Computed values

Calculations on YGaSi in Imma, no. 74 with r2SCAN yield a formation energy per atom of -0.71 eV/atom.
With r2SCAN, we obtain for AcIO4 in P2_1/c, no. 14 a formation energy per atom of -1.83 eV/atom.
Calculations on PbTaNbO6 in P-31c, no. 163 with r2SCAN yield a formation energy per atom of -2.66 eV/atom.
With r2SCAN+rVV10, we obtain for TlNpS2F in P2_1/m, no. 11 a formation energy per atom of -1.93 eV/atom.
With r2SCAN, we obtain for VNi7As2 in I4/mmm a formation energy per atom of -0.19 eV/atom.
Calculations on LiNd2RhO6 in P2_1/c, no. 14 with r2SCAN yield a formation energy per atom of -2.49 eV/atom.
With r2SCAN, we obtain for Sr3Cu2 in R-3, no. 148 a formation energy per atom of 0.00 eV/atom.
With r2SCAN+rVV10, we obtain for PaOBr in R-3m, no. 166 a formation energy per atom of -2.66 eV/atom.
Calculations on K3TlPa2Te6 in C2/m, no. 12 with r2SCAN+rVV10 yield a formation energy per atom of -1.11 eV/atom.
With r2SCAN, we obtain for Mo2GaC in P-6m2, no. 187 a formation energy per atom of -0.06 eV/atom.
Calculations on MgZnS2 in Pmn21 with r2SCAN yield a formation energy per atom of -1.30 eV/atom.
With r2SCAN, we obtain for V2WMo in F-43m a formation energy per atom of -0.09 eV/atom.
Calculations on Ti4Zn5 in I4/mmm, no. 139 with r2SCAN yield a formation energy per atom of -0.19 eV/atom.
With r2SCAN, we obtain for TlPdRhF6 in P312, no. 149 a formation energy per atom of -1.71 eV/atom.
Calculations on Pd7SnTe2 in I4/mmm with r2SCAN yield a formation energy per atom of -0.35 eV/atom.
Calculations on C6H10Cl2N2O in P-1, no. 2 with r2SCAN+rVV10 yield a formation energy per atom of -0.39 eV/atom.
Calculations on Ca6PuO8 in Fm-3m, no. 225 with r2SCAN yield a formation energy per atom of -3.21 eV/atom.
With r2SCAN, we obtain for NiRh4Zn2Ge in P4/mmm, no. 123 a formation energy per atom of -0.40 eV/atom.
Calculations on Ba2AuP in R-3m, no. 166 with r2SCAN+rVV10 yield a formation energy per atom of -1.01 eV/atom.
With r2SCAN+rVV10, we obtain for RbAgNdCl5 in C2/c, no. 15 a formation energy per atom of -2.06 eV/atom.
Calculations on Ba5Mg2Zn in Pbam, no. 55 with r2SCAN yield a formation energy per atom of -0.05 eV/atom.
With r2SCAN, we obtain for CuAu12Al6 in R-3, no. 148 a formation energy per atom of -0.23 eV/atom.
Calculations on AcPtAl2Ge in I4mm, no. 107 with r2SCAN yield a formation energy per atom of -0.99 eV/atom.
Calculations on Ta6MnSn2 in P-62m, no. 189 with r2SCAN yield a formation energy per atom of 0.03 eV/atom.